DFT results

HSE06 ΔSCF on r²SCAN geometries gives a Ga atom (with a share of the trapped electrons; neighbours O at 1.88, 1.93 and 1.94 Å; nearest metal Zn at 2.40 Å; 1.53 Å from the defect) at an O vacancy holding one H (charge -1; as H on metal; the missing O was bonded to 2 In and 1 Zn; nearest metals Zn at 1.4 Å, Ga at 1.5 Å, In at 2.4 Å, Zn at 2.9 Å and Zn at 3.5 Å) in amorphous InGaZnO4 (cooled at 3 K/ps) (remark: not checked against measurements; a learned potential made the glass; metals trap two of the electrons, and in HSE06 such forms are almost never as stable as charge +1; without the cell's charged background, about 0.2 eV higher per unit of positive charge) a Ga 2p core-level binding energy shift relative to the Ga average in the defect-free film of -0.41 eV.